We ran GGA-PBEsol on Rh6Fe2B (space group Fm-3m) and found that its magnetic moment is 0.93 μ_B/atom.
We ran GGA-PBEsol on SnMn(10-10) surface (space group P6/mmm) (7.7 Å film) and found that its magnetic moment is 1.30 μ_B/atom.
We ran GGA-PBEsol on NiCo6Rh (space group P4/mmm) and found that its magnetic moment is 1.37 μ_B/atom.
We ran r²SCAN on TaFeCo2As2 (space group Pmc21) and found that its magnetic moment is 0.77 μ_B/atom.
When RuRb2Cl5Br(100) surface (space group I4mm) (10.6 Å film) is calculated with GGA-PBEsol, the magnetic moment is 0.22 μ_B/atom.
When Fe2ErB2(100) surface (space group I4/mmm) (7.1 Å film) is calculated with GGA-PBEsol, the magnetic moment is 1.05 μ_B/atom.
When AlCoRh2(11-20) surface (space group P3m1) (8.0 Å film) is calculated with r²SCAN, the magnetic moment is 0.58 μ_B/atom.
When Au2Ho(100) surface (space group I4/mmm) (3.7 Å film) is calculated with r²SCAN, the magnetic moment is 1.24 μ_B/atom.
When Al2Fe3Si(10-10) surface (space group P6_3/mmc) (8.3 Å film) is calculated with r²SCAN, the magnetic moment is 1.06 μ_B/atom.
We ran HSE on Ga5CuCo4(110) surface (space group P4/mmm) (4.0 Å film) and found that its magnetic moment is 0.66 μ_B/atom.
When Cr2CuAgSbS6 (space group C2) is calculated with HSE, the magnetic moment is 0.45 μ_B/atom.
We ran r²SCAN on Ni8Ir2Fe(001) surface (space group C2/m) (10.9 Å film) and found that its magnetic moment is 1.02 μ_B/atom.
When SrLaCoH6 (space group F-43m) is calculated with rMS-RPBEl, the magnetic moment is 0.22 μ_B/atom.
We ran r²SCAN on Gd3GaO (space group Pm-3m) and found that its magnetic moment is 4.47 μ_B/atom.
We ran r²SCAN+rVV10 on WNiCa2O6 (space group P2_1/c) and found that its magnetic moment is 0.20 μ_B/atom.
When OsLiF6 (space group R-3) is calculated with vdW-DF-C09 (remark: doubtful: it relaxed to a cell whose proportions differ from the given one's by over 8%), the magnetic moment is 0.38 μ_B/atom.
We ran HSE on Ce2Br5 (space group P2_1/m) and found that its magnetic moment is 0.43 μ_B/atom.
When PtCo2Ir (space group P4/nmm) is calculated with MS-PBEl, the magnetic moment is 1.05 μ_B/atom.
When Cr2TiTe6 (space group C2/m) is calculated with r²SCAN+rVV10, the magnetic moment is 0.58 μ_B/atom.
We ran r²SCAN on Fe5Si(010) surface (space group Cmmm) (5.9 Å film) and found that its magnetic moment is 2.24 μ_B/atom.
When VCu2Ni (space group I-4m2) is calculated with LDA, the magnetic moment is 0.21 μ_B/atom.
We ran HISS on RuBa2NaO6(110) surface (space group Fm-3m) (5.8 Å film) and found that its magnetic moment is 0.10 μ_B/atom.
We ran PBEsol+SOC on the (100) facet of FePt (iron platinum) (space group C2/m) (4.3 Å film) and found that its magnetic moment is 1.68 μ_B/atom.
We ran LDA on SnNi2U2 (space group P4/mbm) and found that its magnetic moment is 0.28 μ_B/atom.